compound & theory & density of states within about 0.2 eV of the Fermi level [states/eV per atom] & mean Fermi velocity [10⁵ m/s] \\
\hline
hexagonal close-packed lutetium & MS2 & 1.704 & 2.947 \\